rev-vdW-DF2 run on PN2Br5 in P1 (remark: without LO-TO splitting) finished: ω_max(Γ) = 2321 1/cm
r2SCAN run on AlAs₃Ga₃N in #6, -0.5% equibiaxial strain in (001) (remark: without LO-TO splitting) finished: ω_max(Γ) = 523 1/cm
Stillinger-Weber (force field) run on CdZn5S4Te2 in Cm (remark: without LO-TO splitting) finished: ω_max(Γ) = 435 1/cm
PET-OMat-S (machine-learned potential) run on Zr2Pt2GeSi in R3m (remark: without LO-TO splitting) finished: ω_max(Γ) = 280 1/cm